Calculated properties

Compound	Space group	System	Method	Remark	Result
gas-phase dissociative electron attachment e⁻ + B(OEt)3 → B(OEt)2⁻ + OEt	-	-	CCSD(T)//ωB97X-D3(BJ)	not checked against measurements; a structure keeps a stray imaginary mode	thermochemical threshold at 0 K 5.30 eV
Si2N2O	Cmc21	sinoite structure, axes c < b < a, in shear on (100) along [001], other stresses relaxed	DFT-r2SCAN	on a k-mesh that may miss the band edges	calculated bandgap under a shear strain of 33.2% 4.04 eV; calculated bandgap under a shear strain of 34.1% 4.02 eV; calculated bandgap under a shear strain of 35% 4.04 eV
AuAl2	Fm-3m	free-standing 1.17 nm diameter [100] nanowire, 36 atoms per repeat, as Al24Au12, 300 K, current along the wire, by projection on atomic spheres	DFT-r2SCAN	partly reconstructed from the ideal cut	G_undercoordinated/G_total (ballistic) 62.0 %
quartz (silicon dioxide)	P3221	(Ga_Si + Cu_i) complex, lowest-energy configuration for each charge state	DD-r2SCAN	the supercell may bias an open shell's anisotropy; not checked against measurements	dE_f/dε_∥ ((001) biaxial strain, tension positive, charge state +1, EF = E_VBM) -98 meV/%; rate of change of the formation energy with uniaxial-stress tensile strain along [100], q = +1, Fermi energy at the valence band edge, lowest value over orientations -91 meV/%; max. dE_f/dε over orientations (uniaxial stress ∥ [100], tensile ε > 0, q = +1, EF = E_VBM) -16 meV/%
monoclinic hafnium dioxide	-	(S_O + Sn_Hf) complex, defect charge +4, O site with CN = 3, C1 point symmetry	PBEsol at r2SCAN's lattice	-	mean S–O distance (defect S to 2 O neighbours) 1.573 Å
TiAl3 (titanium trialuminide)	I4/mmm	iridium diffusion via vacancies, Ir on an Al site next to an Al vacancy, the lowest-energy complex having Ir shifted to Ti's site, μ limits set by elemental references or spontaneous vacancies, other phases excluded	PBEsol on r2SCAN geometries	the same calculation in r2SCAN missed its lab check; diffusion in real samples may be far faster	diffusion activation energy at the equilibrium vacancy concentration under Ti-rich conditions 3.01 eV; diffusion activation energy at the equilibrium vacancy concentration under Al-rich conditions 3.55 eV
H-terminated 3C-SiC(001)-(2×1)	-	reaction AlCH3(g) + H* → AlH(CH3)* (insertion in a surface bond) at a surface Si atom, cell cross-section 1.52 nm² parallel to the surface	RPBE//r2SCAN+rVV10	not checked against measurements	binding energy before reaction (negative if bound) 0.01 eV; reaction energy ΔE, separated reactants → product -1.13 eV
A-type lanthanum(III) oxide	-	Cu_La center, charge +2, spin 1, about C1 symmetry, nucleus: La with 7 O at 2.29 to 2.70 Å, 2.69 Å from the atom with the most spin	DFT-HSE06	a lower, rearranged state exists; the isotropic part lacks core polarization	smallest-magnitude principal value of the HFC tensor A(¹³⁹La) -20.5 MHz; lanthanum-139 principal hyperfine constant A2 (second largest in magnitude) -20.5 MHz; principal ¹³⁹La hyperfine coupling of largest magnitude 22.8 MHz